First-principles data

Task: estimate the HSE06 result for a neutral vacant Ta site in tetragonal Ta4CoAl (P4/mcc, no. 124) (calculated in a cell of 24 atoms).
Answer: density of states within about 0.4 eV of the Fermi level 0.589 states/eV per atom

Task: estimate the HSE06 result for tetragonal Ti4Nb4Zn (I4/mmm, no. 139).
Answer: density of states within about 0.2 eV of the Fermi level 0.986 states/eV per atom